| formula | space group | case | functional | remark | formation enthalpy [eV] |
|---|---|---|---|---|---|
| Ni$_4$AgIn | F$\bar{4}$3m | neutral $\mathrm{Vac_{Ag}}$ defect, 24-atom cell, chemical potentials of the pure elements | SOGGA | not the ground state; doubtful: it includes the strain energy of another functional's geometry | 1.5 |
| HfZrCS | P-3m1 | neutral Hf vacancy, 32-atom cell, from the pure elements | PBEsol | - | 4.7 |
| In$_4$Al$_2$P$_3$As$_3$ | R3 | neutral $\mathrm{Vac_{P}}$ defect, 24-atom cell, chemical potentials of the pure elements | PBEsol | - | 3.0 |
| Y$_8$AuGe$_5$ | I$\bar{4}$ | neutral $\mathrm{Au_{Ge}}$ defect (site 1 of 2), 28-atom cell, chemical potentials of the pure elements | BEEF-vdW | doubtful: it includes the strain energy of another functional's geometry | 0.9 |
| Ca$_2$Au$_2$PSb | P3m1 | neutral $\mathrm{Vac_{Ca}}$ defect (site 1 of 2), 24-atom cell, chemical potentials of the pure elements | r2SCAN | doubtful | 3.3 |
| YCuO$_3$ | Pnma | neutral $\mathrm{O_{i}}$ defect, 40-atom cell, chemical potentials of the pure elements | r2SCAN | - | 1.8 |
| GaAl7N8 | Amm2 | neutral Al vacancy (site 1 of 5), 48-atom cell, from the pure elements | r²SCAN+D3(BJ)-ATM | - | 8.8 |
| Hf$_2$MoFe$_3$ | R$\bar{3}$m | neutral $\mathrm{Vac_{Mo}}$ defect, 24-atom cell, chemical potentials of the pure elements | r2SCAN | not the ground state | 2.4 |
| MgAuCu2 | P4/mmm | neutral magnesium vacancy defect, pure-element reservoirs, 32-atom supercell | r²SCAN+SOC | doubtful: it includes the strain energy of another functional's geometry | 1.6 |
| Pt$_5$Cu$_3$ | P1 | neutral $\mathrm{Vac_{Pt}}$ defect (site 4 of 5), 24-site supercell, μ_Cu at the Cu-rich limit | PET-MAD-S 1.6 (machine-learned potential) | - | 1.1 |
| Zr$_3$GeSi | C2/m | neutral $\mathrm{Vac_{Zr}}$ defect (next to 2 Ge and 4 Si), 30-atom cell, chemical potentials of the pure elements | r²SCAN+SOC | doubtful: it includes the strain energy of another functional's geometry | 4.1 |
| GeSi$_3$C$_3$Sn | Pm | neutral $\mathrm{Sn_{Ge}}$ defect, 32-atom cell, chemical potentials of the pure elements | LDA | doubtful: it includes the strain energy of another functional's geometry | 1.5 |
| ZnIn5Te8 | C2 | neutral F interstitial, 28-atom cell, from the pure elements | PBEsol | - | -3.6 |
| MoCr2 | P63/mmc | neutral Cr vacancy (12-fold site), 36-atom cell, Cr-rich | r2SCAN | - | 1.7 |
| Sr$_2$Pt$_3$AuSi$_4$ | P$\bar{4}$m2 | neutral $\mathrm{Vac_{Si}}$ defect (site 2 of 3), 40-atom cell, chemical potentials of the pure elements | OFR2 | doubtful: it includes the strain energy of another functional's geometry | 1.4 |
| Ti$_6$PdSn | Pm$\bar{3}$ | neutral $\mathrm{Sn_{Ti}}$ defect, 32-atom cell, chemical potentials of the pure elements | HSE06 | doubtful: it includes the strain energy of another functional's geometry | 0.2 |
| Mg$_{12}$RhIn$_3$ | P4/mmm | neutral $\mathrm{Vac_{Mg}}$ defect (site 4 of 5), 32-atom cell, chemical potentials of the pure elements | r2SCAN | - | 0.9 |
| Zr$_4$GaGeC$_2$ | P$\bar{6}$m2 | neutral $\mathrm{Vac_{Ge}}$ defect, 32-atom cell, chemical potentials of the pure elements | r²SCAN+SOC | doubtful: it includes the strain energy of another functional's geometry | 2.3 |
| CaPbTi$_2$O$_6$ | P4mm | neutral $\mathrm{Pb_{Ca}}$ defect, 40-atom cell, chemical potentials of the pure elements | r2SCAN | - | 4.2 |
| In$_8$Te$_2$Se$_3$S$_3$ | - | neutral $\mathrm{Se_{In}}$ defect (site 7 of 8) in a sheet, 32-atom cell, chemical potentials of the pure elements | PBEsol | doubtful: the cell, or its vacuum, may be too small for this result | 1.8 |
| SrAg$_4$In$_8$ | C2/m | neutral $\mathrm{Vac_{In}}$ defect (14-fold site), 26-atom cell, chemical potentials of the pure elements | r2SCAN | - | 0.5 |
| Ba$_3$LaTi$_4$O$_{12}$ | P4/mmm | neutral $\mathrm{Vac_{Ba}}$ defect (site 2 of 3), 40-atom cell, chemical potentials of the pure elements | MACE-MPA-0 (machine-learned potential) | - | 4.0 |
| Zr$_4$Sn$_2$CN | P$\bar{3}$m1 | neutral $\mathrm{Vac_{Zr}}$ defect (next to 3 N), 32-atom cell, chemical potentials of the pure elements | r2SCAN | doubtful | 2.5 |
| Ga3AlNP3 | R3m | neutral P vacancy (site 3 of 3), 32-atom cell, from the pure elements | PET-MAD-S 1.6 (machine-learned potential) | - | 3.1 |